{"compound": "Ga3Ir2Mg3Rh", "space_group": "P-62m", "method": "r²SCAN", "colour CIELAB (L*)": 77, "colour CIELAB (a*)": 2, "colour CIELAB (b*)": 1, "colour CIELAB (C*)": 2}